Relaxed structures from a DFT study of these cases:
- MoO2Cl2 adsorbed on a full inhibitor layer of butylphosphonic acid (bound by BuPO3H2 → PC4H10O3* + H*; 3.8 per nm²) on bare C54-TiSi2(001)
- the reaction MoO2Cl2 → MoOCl2* + O* at a full inhibitor layer of butylphosphonic acid (bound by BuPO3H2 → PC4H10O3* + H*; 3.8 per nm²) on bare C54-TiSi2(001)
- MoO2Cl2 adsorbed on a full inhibitor layer of butylphosphonic acid (bound by BuPO3H2 → PC4H10O3* + H*; 3.8 per nm²), less one molecule per cell, on bare C54-TiSi2(001)
- the reaction MoO2Cl2 → MoO2Cl* + Cl* at a full inhibitor layer of butylphosphonic acid (bound by BuPO3H2 → PC4H10O3* + H*; 3.8 per nm²), less one molecule per cell, on bare C54-TiSi2(001)

They can include metastable forms and reference structures, such as a clean host or a free molecule. Learned potentials proposed many of the starting structures, and made any amorphous part.

A slab (C24Cl2H66MoO20P6Si64Ti32), relaxed in r2SCAN+rVV10 with the first 48 atoms held:
215
Lattice="12.5473 0 0 -1.763 12.492 0 0 0 30" pbc="T T F"
Si 4.962 0.254 6
Ti 2.242 0.781 6
Si 12.07 1.307 6
Si 9.447 1.816 6
Ti 6.727 2.342 6
Si 4.008 2.869 6
Si 1.384 3.377 6
Ti 11.212 3.904 6
Si 8.493 4.43 6
Si 5.869 4.939 6
Ti 3.15 5.465 6
Si 0.43 5.992 6
Si 10.354 6.5 6
Ti 7.634 7.027 6
Si 4.915 7.553 6
Si 2.292 8.062 6
Ti -0.428 8.588 6
Si 9.4 9.115 6
Si 6.776 9.623 6
Ti 4.057 10.15 6
Si 1.338 10.676 6
Si -1.286 11.184 6
Ti 8.542 11.711 6
Si 5.822 12.238 6
Ti 0 0 8.127
Si 9.828 0.527 8.127
Si 7.204 1.035 8.127
Ti 4.485 1.562 8.127
Si 1.765 2.088 8.127
Si 11.689 2.596 8.127
Ti 8.97 3.123 8.127
Si 6.25 3.65 8.127
Si 3.627 4.158 8.127
Ti 0.907 4.684 8.127
Si 10.735 5.211 8.127
Si 8.112 5.719 8.127
Ti 5.392 6.246 8.127
Si 2.673 6.773 8.127
Si 0.049 7.281 8.127
Ti 9.877 7.808 8.127
Si 7.158 8.334 8.127
Si 4.534 8.842 8.127
Ti 1.815 9.369 8.127
Si -0.905 9.896 8.127
Si 9.019 10.404 8.127
Ti 6.299 10.931 8.127
Si 3.58 11.457 8.127
Si 0.956 11.965 8.127
Si 8.161 2.032 10.216
Ti 2.682 3.126 10.235
Si 9.874 4.244 10.219
Ti 3.621 7.768 10.229
Si 9.931 11.363 10.228
Si 3.564 0.563 10.334
Si 0.911 1.039 10.284
Ti 10.747 1.549 10.348
Si 5.249 2.719 10.251
Si 0.002 3.616 10.261
Si 4.45 5.23 10.306
Si 1.848 5.668 10.322
Ti -0.861 6.242 10.258
Si 8.916 6.82 10.25
Si 6.302 7.304 10.257
Si 0.915 8.242 10.262
Si 10.811 8.836 10.265
Ti 8.058 9.408 10.316
Si 5.338 9.906 10.258
Si 2.752 10.357 10.284
Ti 0.063 10.894 10.308
Si 7.237 11.951 10.315
Ti 7.179 4.657 10.404
Ti 4.489 12.483 10.372
Si 6.683 2.214 12.043
H 3.987 12.059 12.123
Si 10.256 3.153 12.257
Si -0.351 4.824 12.288
Si 6.704 6.202 12.348
Si 8.651 8.046 12.314
Si 2.967 8.982 12.315
Si 0.527 9.383 12.345
Si 9.593 12.474 12.26
Si 2.883 1.841 12.37
Si 2.14 4.306 12.436
Ti 9.575 5.629 12.409
Si 4.062 6.479 12.36
Si 11.234 7.554 12.38
Si 5.568 11.329 12.372
Ti 2.074 11.605 12.419
Si -0.478 12.343 12.39
Ti 5.771 8.656 12.465
Ti 0.288 2.289 12.581
Ti 4.769 3.953 12.611
Ti 1.383 6.913 12.6
Ti 10.453 10.069 12.554
Si 7.853 10.727 12.634
Ti 8.861 0.918 12.666
H 4.152 9.642 13.149
Si 8.071 3.853 13.164
H 4.014 2.144 13.37
H 5.678 12.46 13.537
H 10.737 6.597 13.641
H 8.884 5.164 13.988
O 2.575 11.897 14.213
O 12.072 2.095 14.384
O 6.186 8.636 14.435
O 7.794 10.598 14.39
O 9.687 1.157 14.455
O 5.053 4.013 14.602
O 1.399 6.844 14.569
O 10.545 9.769 14.552
O 7.521 3.546 14.737
H 3.658 5.296 15.214
P 7.173 9.457 15.241
P 10.893 1.646 15.277
H 6.52 6.337 15.335
H 9.228 8.876 15.259
O 0.343 9.599 15.349
H 10.181 3.867 15.636
P 6.26 3.991 15.561
O 3.285 8.212 15.62
O 8.395 8.583 15.712
P -1.045 10.259 15.665
P 2.759 11.951 15.738
H 2.552 0.695 15.777
P 2.319 6.999 15.766
H 1.146 10.071 15.767
O -0.917 11.751 15.761
H 2.986 9.134 15.9
O 4.259 12.35 15.93
H 12.251 0.006 16.004
O 3.215 5.733 15.967
H 3.953 1.71 16.149
O 11.368 0.54 16.239
C 6.501 5.642 16.182
H 5.484 10.639 16.229
C 10.387 3.018 16.297
O 2.446 10.592 16.347
C 3.466 0.755 16.376
H 8.544 6.249 16.532
O 6.127 2.995 16.691
H 5.578 5.855 16.734
C 6.354 10.133 16.654
H 6.23 0.266 16.827
H 9.438 2.743 16.77
H -0.138 3.541 16.878
H 8.053 11.462 16.935
C 7.724 5.803 17.099
H 10.95 8.459 17.1
H 0.607 6.363 17.22
H 5.961 9.292 17.235
C 10.952 9.55 17.217
C 1.398 7.117 17.284
H 0.907 8.093 17.251
C 11.435 3.372 17.353
H 8.078 4.832 17.445
H 9.917 9.851 17.394
H 11.021 5.478 17.517
C 7.196 11.096 17.506
H 1.058 1.242 17.654
H 6.593 11.982 17.721
C 3.101 0.642 17.857
H 2.17 2.579 17.914
H 11.564 2.516 18.023
H 7.041 7.642 17.963
H 4.159 7.66 17.981
H 0.355 9.925 18.101
H 1.071 12.099 18.086
O 6.451 0.897 18.206
C 1.939 1.554 18.225
C 11.03 4.592 18.167
C 7.388 6.665 18.312
C -0.704 9.979 18.385
H 3.965 0.868 18.489
H 10.002 4.458 18.508
H 3.085 8.925 18.547
H 2.567 5.914 18.64
C 2.214 6.946 18.573
H 8.241 9.583 18.637
H -0.895 11.033 18.608
Mo 6.328 2.535 18.74
C 3.401 7.891 18.736
H 6.544 6.211 18.842
H 9.429 7.251 18.754
C 7.672 10.501 18.824
O 7.865 3.203 18.912
Cl 4.521 4.053 18.852
H 9.389 11.81 19.027
H 0.442 4.827 19.089
C 8.553 6.849 19.271
C -0.614 4.812 19.371
H 1.524 7.092 19.41
H -0.755 8.08 19.38
H 6.802 10.198 19.419
C -0.921 9.134 19.633
C 8.517 11.496 19.608
C 1.646 1.522 19.718
H 8.84 5.899 19.725
H 7.941 12.396 19.837
H 11.705 5.751 19.881
H 10.58 9.209 19.946
H 0.79 2.149 19.973
H 1.424 0.505 20.053
H 11.803 4.006 20.097
H 8.296 7.539 20.077
C 4.019 7.772 20.122
H 4.888 8.424 20.227
H 2.505 1.879 20.29
H 4.342 6.747 20.316
H 1.049 9.483 20.466
H 8.869 11.075 20.552
C 0.001 9.548 20.771
Cl 5.892 2.013 20.94
H 3.301 8.047 20.899
H -0.188 10.58 21.073
H -0.134 8.913 21.647

A slab (C24Cl2H66MoO20P6Si64Ti32), relaxed in r2SCAN+rVV10 with the first 48 atoms held:
215
Lattice="12.5473 0 0 -1.763 12.492 0 0 0 30" pbc="T T F"
Si 4.962 0.254 6
Ti 2.242 0.781 6
Si 12.07 1.307 6
Si 9.447 1.816 6
Ti 6.727 2.342 6
Si 4.008 2.869 6
Si 1.384 3.377 6
Ti 11.212 3.904 6
Si 8.493 4.43 6
Si 5.869 4.939 6
Ti 3.15 5.465 6
Si 0.43 5.992 6
Si 10.354 6.5 6
Ti 7.634 7.027 6
Si 4.915 7.553 6
Si 2.292 8.062 6
Ti -0.428 8.588 6
Si 9.4 9.115 6
Si 6.776 9.623 6
Ti 4.057 10.15 6
Si 1.338 10.676 6
Si -1.286 11.184 6
Ti 8.542 11.711 6
Si 5.822 12.238 6
Ti 0 0 8.127
Si 9.828 0.527 8.127
Si 7.204 1.035 8.127
Ti 4.485 1.562 8.127
Si 1.765 2.088 8.127
Si 11.689 2.596 8.127
Ti 8.97 3.123 8.127
Si 6.25 3.65 8.127
Si 3.627 4.158 8.127
Ti 0.907 4.684 8.127
Si 10.735 5.211 8.127
Si 8.112 5.719 8.127
Ti 5.392 6.246 8.127
Si 2.673 6.773 8.127
Si 0.049 7.281 8.127
Ti 9.877 7.808 8.127
Si 7.158 8.334 8.127
Si 4.534 8.842 8.127
Ti 1.815 9.369 8.127
Si -0.905 9.896 8.127
Si 9.019 10.404 8.127
Ti 6.299 10.931 8.127
Si 3.58 11.457 8.127
Si 0.956 11.965 8.127
Si 8.166 2.027 10.217
Si 5.249 2.72 10.247
Ti 2.683 3.125 10.233
Si 9.876 4.239 10.218
Si 8.913 6.823 10.248
Ti 3.62 7.77 10.226
Si 9.928 11.364 10.229
Si 3.564 0.561 10.335
Si 0.914 1.037 10.285
Si 0.005 3.616 10.261
Si 4.449 5.234 10.305
Si 1.846 5.669 10.322
Ti -0.864 6.243 10.259
Si 6.301 7.308 10.257
Si 0.915 8.241 10.264
Si 10.811 8.838 10.264
Ti 8.057 9.411 10.313
Si 5.338 9.904 10.259
Si 2.751 10.357 10.286
Ti 0.063 10.893 10.308
Si 7.236 11.954 10.318
Ti 10.747 1.549 10.35
Ti 7.178 4.659 10.408
Ti 4.49 12.482 10.37
Si 6.678 2.2 12.039
H 3.992 12.059 12.122
Si 10.254 3.156 12.261
Si -0.352 4.823 12.288
Si 6.7 6.21 12.348
Si 8.651 8.051 12.312
Si 2.963 8.98 12.317
Si 0.526 9.379 12.349
Si 9.597 12.476 12.264
Si 2.89 1.841 12.37
Si 2.139 4.302 12.431
Ti 9.577 5.632 12.402
Si 4.058 6.483 12.355
Si 11.233 7.558 12.382
Si 5.577 11.331 12.367
Ti 2.076 11.599 12.423
Si -0.476 12.339 12.391
Ti 5.765 8.658 12.472
Ti 0.297 2.292 12.577
Ti 4.773 3.958 12.598
Ti 1.387 6.906 12.606
Ti 10.453 10.074 12.553
Ti 8.878 0.924 12.686
Si 7.857 10.723 12.653
Si 8.045 3.866 13.128
H 4.149 9.629 13.152
H 4.028 2.154 13.366
H 5.688 12.467 13.532
H 10.737 6.603 13.644
H 8.849 5.167 13.962
O 2.6 11.855 14.217
O 12.115 2.087 14.384
O 7.766 10.608 14.414
O 9.743 1.128 14.47
O 6.146 8.655 14.452
O 5.039 4.07 14.6
O 1.412 6.804 14.572
O 10.528 9.779 14.555
O 7.493 3.539 14.699
H 9.253 8.867 15.176
P 7.185 9.428 15.238
P 10.923 1.693 15.287
H 3.722 5.204 15.251
O 0.327 9.619 15.306
H 9.96 3.805 15.359
H 6.524 6.358 15.389
P 6.256 4.002 15.545
O 3.346 8.095 15.619
O 8.418 8.512 15.586
H 1.152 10.027 15.743
P -1.065 10.236 15.687
P 2.837 11.827 15.736
P 2.347 6.912 15.766
H 2.625 0.533 15.904
H 3.043 9.03 15.869
O -0.985 11.721 15.866
O 4.352 12.161 15.91
O 3.196 5.619 15.969
H 12.205 0.061 16.118
C 10.348 3.146 16.141
H 4.018 1.574 16.223
C 6.587 5.627 16.202
H 8.681 6.143 16.287
O 2.499 10.452 16.296
O 11.395 0.685 16.352
C 3.568 0.604 16.459
H -0.182 3.87 16.491
H 5.483 10.297 16.61
H 9.486 2.843 16.746
O 6.097 2.991 16.656
H 6.353 0.145 16.767
C 6.517 9.993 16.781
C 7.935 5.691 16.944
H 5.751 5.836 16.88
H 7.09 12.059 16.913
C 11.389 3.886 16.99
H 11.083 4.939 17.033
H 11.104 8.332 17.037
H 8.293 4.686 17.173
H 0.631 6.302 17.227
H 0.943 8.033 17.241
C 10.997 9.41 17.208
H 8.406 10.971 17.224
C 1.426 7.053 17.282
H 6.49 9.104 17.423
H 9.94 9.591 17.414
C 7.338 11.119 17.414
H 1.2 0.962 17.857
C 3.276 0.455 17.953
H 4.141 7.737 17.991
O 6.637 0.883 18.063
H 2.259 2.345 18.082
H 7.583 7.501 18.053
H 0.374 9.872 18.099
H 1.302 11.899 18.18
C 7.853 6.46 18.256
C 2.091 1.307 18.39
H 11.872 2.327 18.399
C 11.511 3.359 18.416
H 9.982 6.812 18.42
C -0.686 9.873 18.385
H 4.157 0.711 18.551
H 2.651 5.875 18.611
C 2.245 6.888 18.569
H 3 8.913 18.607
H -0.929 10.916 18.614
Mo 6.419 2.482 18.678
O 7.914 3.24 18.827
C 3.377 7.894 18.759
H 10.513 3.328 18.863
Cl 4.584 3.945 18.926
H 0.905 4.221 18.873
H 7.049 6.039 18.869
C 7.114 11.246 18.914
H 9.405 0.851 19.029
C 9.165 6.407 19.023
H 6.049 11.398 19.112
C -0.117 4.23 19.26
H -0.466 5.267 19.266
H 9.415 5.375 19.279
H 8.99 12.253 19.337
H 1.547 6.975 19.409
H -0.664 7.964 19.369
H 7.395 10.303 19.4
C 7.918 12.397 19.502
C -0.861 9.011 19.628
C 1.878 1.239 19.895
H 9.118 6.982 19.949
H 10.641 9.048 19.952
C 4.013 7.765 20.137
H 1.774 0.201 20.224
H 0.98 1.776 20.201
H -0.079 3.893 20.297
H 4.41 6.759 20.288
H 4.833 8.475 20.262
H 2.729 1.669 20.428
H 1.105 9.418 20.447
H 9.512 0.007 20.574
C 0.058 9.442 20.762
Cl 6.087 1.821 20.859
H 3.284 7.956 20.928
H -0.164 10.462 21.082
H -0.046 8.79 21.63

A slab (C24H66O18P6Si64Ti32), relaxed in r2SCAN+rVV10 with the first 48 atoms held:
210
Lattice="12.5473 0 0 -1.763 12.492 0 0 0 30" pbc="T T F"
Si 4.962 0.254 6
Ti 2.242 0.781 6
Si 12.07 1.307 6
Si 9.447 1.816 6
Ti 6.727 2.342 6
Si 4.008 2.869 6
Si 1.384 3.377 6
Ti 11.212 3.904 6
Si 8.493 4.43 6
Si 5.869 4.939 6
Ti 3.15 5.465 6
Si 0.43 5.992 6
Si 10.354 6.5 6
Ti 7.634 7.027 6
Si 4.915 7.553 6
Si 2.292 8.062 6
Ti -0.428 8.588 6
Si 9.4 9.115 6
Si 6.776 9.623 6
Ti 4.057 10.15 6
Si 1.338 10.676 6
Si -1.286 11.184 6
Ti 8.542 11.711 6
Si 5.822 12.238 6
Ti 0 0 8.127
Si 9.828 0.527 8.127
Si 7.204 1.035 8.127
Ti 4.485 1.562 8.127
Si 1.765 2.088 8.127
Si 11.689 2.596 8.127
Ti 8.97 3.123 8.127
Si 6.25 3.65 8.127
Si 3.627 4.158 8.127
Ti 0.907 4.684 8.127
Si 10.735 5.211 8.127
Si 8.112 5.719 8.127
Ti 5.392 6.246 8.127
Si 2.673 6.773 8.127
Si 0.049 7.281 8.127
Ti 9.877 7.808 8.127
Si 7.158 8.334 8.127
Si 4.534 8.842 8.127
Ti 1.815 9.369 8.127
Si -0.905 9.896 8.127
Si 9.019 10.404 8.127
Ti 6.299 10.931 8.127
Si 3.58 11.457 8.127
Si 0.956 11.965 8.127
Si 8.168 2.026 10.216
Si 5.248 2.717 10.244
Ti 2.681 3.126 10.233
Si 9.873 4.241 10.218
Ti 3.618 7.773 10.225
Si 9.929 11.359 10.233
Si 3.566 0.56 10.338
Si 0.917 1.032 10.289
Ti 10.75 1.546 10.35
Si 0.002 3.615 10.262
Si 4.448 5.234 10.298
Si 1.844 5.672 10.32
Ti -0.864 6.244 10.259
Si 8.914 6.823 10.25
Si 6.299 7.306 10.254
Si 0.909 8.25 10.266
Si 10.811 8.841 10.271
Ti 8.056 9.408 10.312
Si 5.339 9.905 10.256
Si 2.749 10.363 10.286
Ti 0.064 10.896 10.303
Si 7.244 11.95 10.316
Ti 7.176 4.658 10.406
Ti 4.494 12.481 10.372
Si 6.68 2.198 12.033
H 4.001 12.061 12.12
Si 10.234 3.151 12.259
Si -0.36 4.822 12.29
Si 6.698 6.209 12.346
Si 8.649 8.05 12.315
Si 2.97 8.986 12.313
Si 9.602 12.471 12.268
Si 2.879 1.839 12.366
Si 2.132 4.308 12.429
Ti 9.57 5.628 12.403
Si 4.057 6.483 12.351
Si 11.235 7.554 12.383
Si 0.53 9.405 12.351
Si 5.578 11.325 12.37
Ti 2.09 11.611 12.434
Si -0.467 12.325 12.401
Ti 5.767 8.654 12.461
Ti 0.291 2.289 12.578
Ti 4.767 3.95 12.583
Ti 1.383 6.92 12.591
Ti 10.458 10.067 12.578
Si 7.857 10.715 12.642
Ti 8.874 0.914 12.685
Si 8.018 3.882 13.135
H 4.163 9.657 13.134
H 4.021 2.147 13.352
H 10.729 6.593 13.641
H 5.683 12.455 13.551
H 8.828 5.193 13.967
O 2.669 11.938 14.216
O 12.12 2.072 14.401
O 6.158 8.611 14.448
O 7.777 10.574 14.407
O 9.734 1.141 14.485
O 5.025 4.04 14.551
O 1.405 6.871 14.574
O 10.529 9.747 14.592
O 7.49 3.554 14.703
H 10.042 3.896 15.209
H 3.74 5.359 15.168
P 7.153 9.427 15.242
P 10.901 1.744 15.287
H 9.204 8.826 15.266
O 0.322 9.72 15.392
P 6.173 3.737 15.551
O 3.286 8.268 15.611
P 2.355 7.033 15.742
O 8.369 8.538 15.716
P -1.116 10.258 15.735
H 6.376 6.089 15.818
H 1.12 10.175 15.817
P 2.774 12.012 15.75
H 2.389 0.463 15.883
H 3.663 1.696 15.908
O 3.286 5.788 15.924
H 2.976 9.2 15.873
O -1.125 11.741 15.936
C 10.333 3.254 16.045
O 5.96 0.013 16.159
H 12.09 0.119 16.209
H 6.035 1.031 16.22
C 3.356 0.728 16.319
O 2.519 10.634 16.348
O 11.332 0.799 16.433
O 5.978 2.55 16.43
H 5.328 10.292 16.427
H -0.195 3.89 16.531
C 6.389 5.238 16.512
H 6.956 12.127 16.518
H 9.41 3.024 16.583
H 8.525 5.357 16.731
C 6.365 10.078 16.699
C 11.338 3.987 16.939
H 11.096 5.057 16.898
H 5.491 5.323 17.133
H 11.091 8.343 17.101
H 0.672 6.336 17.208
C 1.456 7.096 17.281
H 0.958 8.069 17.291
C 10.976 9.422 17.262
C 7.023 11.333 17.266
C 7.646 5.266 17.377
H 6.341 9.261 17.43
H 8.093 11.171 17.439
H 9.92 9.6 17.48
C 3.26 0.785 17.842
H 1.19 1.338 17.845
H 7.454 7.353 17.82
H 7.745 4.32 17.923
H 2.289 2.701 17.964
H 4.193 7.742 17.962
H 0.364 9.931 18.105
H 8.355 1.414 18.234
H 1.341 12.264 18.232
H 4.208 1.141 18.259
C 2.119 1.676 18.316
C 11.311 3.538 18.395
C 7.624 6.423 18.37
C -0.688 9.908 18.416
H 5.272 11.816 18.398
H 11.628 2.494 18.465
H 9.763 6.716 18.494
C 2.298 6.894 18.546
H 2.703 5.877 18.551
H 3.059 8.916 18.588
H -0.945 10.947 18.647
C 6.353 11.787 18.558
C 3.434 7.896 18.736
H 10.275 3.568 18.751
C 8.602 0.67 18.997
H 0.679 4.383 18.966
H 6.774 6.298 19.05
H 9.687 0.683 19.132
H -0.694 5.465 19.223
C 8.917 6.536 19.163
C -0.368 4.422 19.278
H 6.537 11.047 19.346
H 1.618 6.958 19.403
H -0.608 8.003 19.407
H 9.125 5.618 19.718
C -0.811 9.049 19.668
C 1.978 1.653 19.832
H 8.135 0.982 19.934
H 8.88 7.358 19.879
H 10.702 9.072 20.027
C 4.073 7.765 20.111
H 1.821 0.63 20.186
H 1.136 2.255 20.173
H 4.907 8.459 20.23
H 2.881 2.031 20.318
H -0.413 4.119 20.325
H 4.454 6.753 20.271
H 1.175 9.472 20.422
C 0.138 9.501 20.768
H 3.349 7.973 20.903
H -0.076 10.528 21.072
H 0.061 8.867 21.653

A slab (C24Cl2H66MoO20P6Si64Ti32), relaxed in r2SCAN+rVV10 with the first 48 atoms held:
215
Lattice="12.5473 0 0 -1.763 12.492 0 0 0 30" pbc="T T F"
Si 4.962 0.254 6
Ti 2.242 0.781 6
Si 12.07 1.307 6
Si 9.447 1.816 6
Ti 6.727 2.342 6
Si 4.008 2.869 6
Si 1.384 3.377 6
Ti 11.212 3.904 6
Si 8.493 4.43 6
Si 5.869 4.939 6
Ti 3.15 5.465 6
Si 0.43 5.992 6
Si 10.354 6.5 6
Ti 7.634 7.027 6
Si 4.915 7.553 6
Si 2.292 8.062 6
Ti -0.428 8.588 6
Si 9.4 9.115 6
Si 6.776 9.623 6
Ti 4.057 10.15 6
Si 1.338 10.676 6
Si -1.286 11.184 6
Ti 8.542 11.711 6
Si 5.822 12.238 6
Ti 0 0 8.127
Si 9.828 0.527 8.127
Si 7.204 1.035 8.127
Ti 4.485 1.562 8.127
Si 1.765 2.088 8.127
Si 11.689 2.596 8.127
Ti 8.97 3.123 8.127
Si 6.25 3.65 8.127
Si 3.627 4.158 8.127
Ti 0.907 4.684 8.127
Si 10.735 5.211 8.127
Si 8.112 5.719 8.127
Ti 5.392 6.246 8.127
Si 2.673 6.773 8.127
Si 0.049 7.281 8.127
Ti 9.877 7.808 8.127
Si 7.158 8.334 8.127
Si 4.534 8.842 8.127
Ti 1.815 9.369 8.127
Si -0.905 9.896 8.127
Si 9.019 10.404 8.127
Ti 6.299 10.931 8.127
Si 3.58 11.457 8.127
Si 0.956 11.965 8.127
Si 8.156 2.043 10.226
Si 9.889 4.216 10.243
Ti 3.633 7.784 10.187
Si 0.911 8.259 10.241
Si 5.343 9.893 10.247
Si 3.608 0.496 10.272
Si 0.922 1.035 10.267
Si 5.244 2.723 10.281
Ti 2.672 3.13 10.283
Si -0.022 3.62 10.29
Ti 7.177 4.672 10.333
Si 1.859 5.742 10.261
Ti -0.852 6.23 10.288
Si 8.919 6.793 10.257
Si 6.33 7.281 10.275
Si 10.799 8.838 10.257
Ti 8.068 9.408 10.32
Si 2.751 10.354 10.285
Ti 0.056 10.89 10.262
Si 9.897 11.416 10.273
Si 7.258 11.955 10.301
Ti 10.753 1.531 10.379
Si 4.434 5.228 10.357
Ti 4.496 12.466 10.381
Si 6.691 2.258 12.064
H 3.925 12.041 12.137
Si 3.017 1.635 12.258
Si 10.109 3.103 12.31
Si 2.019 4.453 12.348
Si 8.636 8.035 12.303
Si 2.993 8.969 12.296
Si 0.525 9.429 12.286
Si -0.481 12.282 12.302
Si -0.414 4.753 12.369
Ti 9.564 5.606 12.449
Si 6.565 6.093 12.41
Si 3.956 6.579 12.354
Si 11.202 7.571 12.371
Si 5.554 11.247 12.367
Si 11.363 0.122 12.471
Ti 5.749 8.623 12.48
Ti 10.481 10.121 12.533
Ti 2.08 11.572 12.475
Ti 0.429 2.258 12.559
Ti 1.348 6.994 12.587
Ti 8.716 0.83 12.66
Ti 4.822 3.965 12.731
Si 7.881 10.722 12.663
H 4.216 9.777 13.014
H 4.178 1.896 13.242
Si 7.766 4.13 13.236
H 5.567 12.31 13.546
H 10.715 6.601 13.647
O 2.977 4.177 13.687
O 11.636 1.117 14.001
H 8.818 5.334 14.049
O 7.899 10.346 14.399
O 2.224 11.57 14.436
O 9.205 0.996 14.544
O 6.017 8.668 14.474
O 10.729 9.979 14.489
O 1.334 7.059 14.566
O 7.519 3.662 14.848
O 5.016 3.86 14.887
H 8.559 7.611 14.854
Cl 1.734 1.919 15.029
H 4.104 6.216 14.952
H 1.009 10.587 15.088
P 10.582 1.179 15.204
P 7.185 9.257 15.235
O 5.765 0.658 15.273
H 11.093 3.524 15.286
O 3.226 8.6 15.289
Mo 2.587 4.044 15.62
P 2.397 7.411 15.605
O 8.208 8.107 15.623
O 0.484 9.933 15.618
O 3.45 6.127 15.677
P 3.074 12.029 15.663
P 6.265 3.738 15.786
H 3.61 9.881 15.82
P -1.062 10.136 15.796
O 1.094 4.688 15.945
C 10.669 2.798 15.988
H 6.063 1.581 16.069
H 9.627 3.095 16.148
H 6.763 6.013 16.149
O 3.908 10.807 16.142
O 10.894 0.104 16.204
H 10.302 12.021 16.304
O -1.281 11.508 16.442
H 6.206 10.88 16.539
H -0.969 7.918 16.559
H 0.937 12.445 16.619
O 6.289 2.512 16.681
C 6.4 5.204 16.794
H 9.995 8.621 16.792
C 6.721 9.951 16.799
C 11.06 8.817 16.916
C 3.724 0.019 16.99
H -0.051 2.563 17.118
H 5.382 5.457 17.099
H 3.904 1.081 17.182
H 5.96 9.295 17.234
H 8.733 10.603 17.221
C 11.444 2.792 17.308
C 1.781 7.399 17.278
H 11.597 4.939 17.381
H 1.162 6.513 17.434
H 1.141 8.28 17.354
H 8.29 4.74 17.741
Cl 3.406 3.574 17.782
C 7.87 10.225 17.77
H 11.066 1.987 17.945
C 7.277 5.037 18.032
C 11.338 4.117 18.056
H 3.544 8.35 18.091
H 1.925 10.656 18.105
H 3.55 6.59 18.217
H 7.851 7.09 18.264
C 2.915 7.477 18.305
H 8.175 9.296 18.263
C 2.083 11.725 18.295
H 7.155 12.173 18.278
H 10.297 4.276 18.357
C -1.178 9.113 18.384
H -0.136 9.426 18.514
H 6.874 4.222 18.64
H 10.763 9.963 18.71
H 3.097 11.816 18.7
C 7.478 11.27 18.807
C 7.337 6.32 18.851
H -0.822 7.072 18.946
H 0.06 12.108 18.895
H 0.746 4.064 18.988
H 6.317 6.69 19.015
H 10.051 7.564 19.042
H 9.481 11.995 19.174
C -0.305 4.138 19.281
C 11.073 7.898 19.252
C 1.066 12.23 19.313
H 2.971 0.815 19.45
H 6.614 10.914 19.38
C 2.384 7.571 19.728
C 8.628 11.613 19.743
H 1.736 8.45 19.811
H 12.024 3.294 19.94
H -0.433 5.052 19.866
H 1.754 6.699 19.935
H 9.035 5.712 20.061
C 8.029 6.121 20.193
H 8.962 10.734 20.3
H 0.995 10.444 20.544
H 8.341 12.376 20.468
H 4.134 8.535 20.567
H 4.144 6.774 20.708
H 8.122 7.06 20.742
C 11.23 8.162 20.741
C 1.165 11.518 20.654
H 7.469 5.421 20.816
C 3.505 7.66 20.753
H -0.292 8.446 20.989
H 10.578 8.976 21.066
H 2.155 11.649 21.098
H 10.979 7.278 21.33
H 0.428 11.896 21.364
H 3.115 7.739 21.769
